Calculated properties

Q: What does DFT-r2SCAN give for M-YTaO4 (space group C2/c) (remark: doubtful: it includes the strain energy of another functional's geometry)?
A: The energy relative to the P$\bar{4}$m2 phase is -232.7 meV atom⁻¹.

Task: estimate the Stillinger-Weber (force field) result for Hg$_{2}$SeTe (space group R3m, No. 160).
Answer: energy relative to the P$\bar{4}$m2 phase 4.98 meV atom⁻¹

Q: What does DFT-PBEsol give for aluminum orthotantalate (space group C2/c, No. 15)?
A: The energy relative to the P$\bar{4}$m2 phase is -151.9 meV atom⁻¹.

Task: estimate the PET-OMAD-S (machine-learned potential) result for HfZrSe$_{4}$ (space group P2$_{1}$/c, No. 14).
Answer: energy relative to the P$\bar{4}$m2 phase -154.6 meV atom⁻¹

Q: What does RPBE+D3 give for Cd$_{2}$SeTe (space group P3m1, No. 156) (remark: doubtful: it includes the strain energy of another functional's geometry)?
A: The energy relative to the P$\bar{4}$m2 phase is 1.41 meV atom⁻¹.

Q: What does DFT (LDA) give for hafnium zirconate (space group Cmmm, No. 65) (remark: doubtful: it includes the strain energy of another functional's geometry)?
A: The energy relative to the P$\bar{4}$m2 phase is 60.85 meV atom⁻¹.

Task: estimate the DFT-PBEsol result for CdZnO$_{2}$ (space group P3m1, No. 156) (remark: doubtful: it includes the strain energy of another functional's geometry).
Answer: energy relative to the P$\bar{4}$m2 phase 17.89 meV atom⁻¹

Q: What does DFT-r2SCAN give for triclinic bismuth orthoniobate?
A: The energy relative to the P$\bar{4}$m2 phase is -270.8 meV atom⁻¹.

Task: estimate the LAK result for wolframite-type ScTaO4 (space group P2/c) (remark: doubtful: it includes the strain energy of another functional's geometry).
Answer: energy relative to the P$\bar{4}$m2 phase -180.6 meV atom⁻¹

Q: What does Stillinger-Weber (force field) give for CdZnSe$_{2}$ (space group P3m1, No. 156)?
A: The energy relative to the P$\bar{4}$m2 phase is 5.67 meV atom⁻¹.

Task: estimate the DFT (LDA) result for MgZnO2 (space group R-3m).
Answer: energy relative to the P$\bar{4}$m2 phase -21.67 meV atom⁻¹